Compound  Space group  System  Functional  Result
In3Al2NP4  Cm  on the lattice of Ga3Al2NP4  GGA-PBEsol  avg. NN distance r_NN 2.214 Å; average In-site bond length (4 nearest neighbors) 2.339 Å
NbWS4  -  sheet  GGA-PBE  cell parameter a 3.276 Å; lattice constant b 5.687 Å; avg. NN distance r_NN 2.432 Å; thickness d from the bottommost to the topmost atom 3.142 Å
Zr2SSe3  P3m1  -  rev-vdW-DF2  cell parameter a 3.741 Å; c-axis length 12.16 Å; D_calc 5.084 g/cm3; avg. NN distance r_NN 2.652 Å
Au₂AlGaSSe₃  P3m1  -  PBE+D3(BJ)  atomic volume 22.8 Å³/atom